First-principles data

Compound & Method & Forward activation barrier from the adsorbed reactant [eV] \\
\hline
the reaction CHCHCHCHCHCO* → CHCHCHCHCH* + CO* on Rh(100) & RPBE//rev-vdW-DF2 & 0.42 \\